Simulation summary

RuO2 in Pa-3, (111) surface | r²SCAN | adsorption energy of F by r2SCAN: 0.108 eV
(010) Zr₃CoGa₃ surface in Cmcm, slab: large | r²SCAN | adsorption energy of F by r2SCAN: -2.376 eV
(102) CoIr₃ surface in P4/mmm, slab: large | r²SCAN | adsorption energy of F by r2SCAN: -0.221 eV
(111) ordered Zr₀.₅Ti₀.₅ surface in Pmma | r²SCAN | adsorption energy of F by r2SCAN: -2.842 eV
hexagonal Laves phase ScRu₂ | r²SCAN (remark: −2.75 eV on another face) | adsorption energy of F by r2SCAN: -2.521 eV
(110) Nb₁₁W₅ surface in Pm3̄m | r²SCAN | adsorption energy of F by r2SCAN: -2.265 eV
Nb₅Ge₃ in I4/mcm | r²SCAN | adsorption energy of F by r2SCAN: -2.352 eV
(100) ScZr₃O surface in Pm3̄m | r²SCAN | adsorption energy of F by r2SCAN: -2.992 eV
(112̄1) HfNiGa surface in P6̄2m | r²SCAN | adsorption energy of F by r2SCAN: -2.226 eV
(0001) Sc₄CoNi₂ surface in R3̄m | r²SCAN | adsorption energy of F by r2SCAN: -2.345 eV